Mn3CrMo2 (R-3m, no. 166)
functional: DFT (r2SCAN)
bulk modulus: 295 GPa

Zr3AlTe (Cmcm)
functional: DFT (PBEsol)
bulk modulus: 85 GPa

ScNaTe2 (R-3m, no. 166)
functional: DFT (r2SCAN)
bulk modulus: 35 GPa

HfNiGeSi (P4/nmm)
functional: MACE-MPA-0 (machine-learned potential)
bulk modulus: 125 GPa

gamma-MoC (P-6m2)
functional: DFT (PBEsol)
bulk modulus: 373 GPa

Pd3ScIn2 (P4/mmm, no. 123)
functional: DFT (PBEsol)
bulk modulus: 132 GPa

TiCuSi (P63/mmc)
functional: SevenNet-0 (machine-learned potential)
bulk modulus: 163 GPa

GaAu2PtSc4 (R-3m, no. 166)
functional: DFT (PBEsol)
bulk modulus: 115 GPa

rhodium (Rh)
functional: DFT (r2SCAN)
bulk modulus: 283 GPa
experiment: bulk modulus = 269 GPa

Ni6SiSb (P4/mmm, no. 123)
functional: MACE-MPA-0 (machine-learned potential)
bulk modulus: 182 GPa

TlLaTe2 (R-3m, no. 166)
functional: optB88-vdW
bulk modulus: 31 GPa

CdRuBa2N (P4/mmm, no. 123), using the Ba2RuZnN cell parameters
functional: DFT (r2SCAN)
bulk modulus: 66 GPa

Ag6CdGe (P4/mmm)
functional: hybrid DFT (HSE06)
remark: doubtful: the cells may differ in a second way, such as a distortion that only some of them made, so their differences needn't come from the stated change
bulk modulus: 84 GPa

Cu3Au-type InSc3
functional: DFT (r2SCAN)
bulk modulus: 64 GPa

Sc4PSe3 (I4/mmm), on the lattice of Sc4AsSe3
functional: SevenNet-0 (machine-learned potential)
bulk modulus: 70 GPa

Pt2Ag3NiIr (Cm, no. 8)
functional: SevenNet-l3i5 (machine-learned potential)
bulk modulus: 146 GPa

hafnium tungstate (HfW2O8) (P-3m1, no. 164)
functional: vdW-DF2
bulk modulus: 35 GPa
experiment: HfW2O8 (α, P213): bulk modulus = 69 GPa (298 K)

GaZnNi2Y4 (R-3m, no. 166)
functional: DFT (r2SCAN)
bulk modulus: 78 GPa

SnGeSi8 (Imm2, no. 44)
functional: PET-MAD-S 1.6 (machine-learned potential)
bulk modulus: 79 GPa

IrPd3 (P6_3/mmc, no. 194)
functional: PET-OMat-S (machine-learned potential)
bulk modulus: 202 GPa

Ta4Ti4TeSe3 (I4mm, no. 107)
functional: rVV10
remark: doubtful
bulk modulus: 64 GPa

MoZrN2 (R-3m, no. 166)
functional: MACE-MPA-0 (machine-learned potential)
bulk modulus: 225 GPa

CoIr4Mo3 (Cmm2, no. 35)
functional: DFT (r2SCAN)
bulk modulus: 311 GPa

Ta6Pt7 (R-3m)
functional: PET-OMat-S (machine-learned potential)
bulk modulus: 235 GPa

Rb2LaBiS4 (P2/m)
functional: SevenNet-l3i5 (machine-learned potential)
bulk modulus: 37 GPa

Au2Zr2C (R-3m, no. 166)
functional: hybrid DFT (HSE06)
bulk modulus: 139 GPa

MgTlSbBr6 (P312, no. 149)
functional: PET-OMAD-S (machine-learned potential)
bulk modulus: 17 GPa

PtCo2La6 (P-31m, no. 162)
functional: DFT (r2SCAN)
bulk modulus: 23 GPa

ZrSc2MgO6 (R3, no. 146)
functional: DFT (r2SCAN)
bulk modulus: 173 GPa

Co3Pt2PdNi6 (Pmm2)
functional: SevenNet-l3i5 (machine-learned potential)
bulk modulus: 211 GPa

CuAg5 (Cmmm)
functional: PET-OMat-S (machine-learned potential)
bulk modulus: 92 GPa

Zn3STe2 (P1)
functional: Stillinger-Weber (force field)
remark: doubtful: it relaxed to a cell whose proportions differ from the given one's by over 8%
bulk modulus: 114 GPa